First-principles data

amorphous InGaZnO4 of low density (5.24 g/cm³), O atom (bonded to 2 In, 1 Ga and 1 Zn at 1.84 to 2.30 Å), defect-free, quenched sample 6 by r²SCAN with semicore states (remark: such values missed their lab check; a learned potential made the glass) -> ¹⁷O QCC (C_Q) -2.92 MHz